First-principles data

[HSE06] monoclinic SrCaAu2Sb2 (Cm, no. 8) (remark: doubtful: the cell and its end members may not have kept one structure): energy of mixing from SrAuSb and CaAuSb in the P-6m2 structure = 6.069 meV/atom